Zr2ScSi in I-4m2, tetragonal was studied in PET-OMAD-S (machine-learned potential), where its lowest zone-center optical phonon frequency (negative if imaginary) equals 128.4 cm^-1.
Within DFT (PBEsol), ordered In0.25Al0.75As in Pmm2, orthorhombic (constrained to the InAl3P4 lattice) (remark: doubtful) is found to have a static k value of 11.6.
Within r2SCAN+D3(BJ), Sn2CdCaO6 in Imm2, orthorhombic (remark: without LO-TO splitting) is found to have a highest Γ-point phonon frequency of 753 cm^-1.
Within DFT (PBEsol), L21 SnCo2Mn (+3% equibiaxial strain in (001)) is found to have a lowest zone-center optical phonon frequency (negative if imaginary) of 186.1 cm^-1.
Within PET-OMat-S (machine-learned potential), La4Ca2Ge2ON in I4/mmm, tetragonal is found to have a mean atomic volume of 24.1 Å³/atom.
Within r2SCAN+rVV10, Zr3Se4TeS in Cm, monoclinic (remark: doubtful) is found to have a CBM effective mass of 0.52 m_0.
Within r2SCAN meta-GGA, ordered Ga0.5Al0.5Sb in Pmm2, orthorhombic is found to have a mean atomic volume of 29.2 Å³/atom.
TiPtCuAl in F-43m was studied in AM05 (remark: without LO-TO splitting), where its highest Γ-point phonon frequency equals 291 cm^-1.
Within r2SCAN meta-GGA, SnHgCuAgTe4 in I-4, tetragonal is found to have a ΔHf of -0.19 eV per atom.
Within DFT (PBEsol), Al5PAs2Sb2 in Imm2, orthorhombic is found to have a ΔHf of -0.31 eV per atom.
Within SevenNet-l3i5 (machine-learned potential), ZnMgTlBO3Br2 in R3, rhombohedral is found to have a ΔHf of -1.85 eV per atom.
Zn2Ag4Si2Se3S5 in P1, triclinic was studied in PET-OMat-S+D3(BJ) (machine-learned potential), where its speed of sound (shear waves, polycrystal) equals 1.916 km s⁻¹ and its elastic-constant Debye temperature TD equals 230.9 K.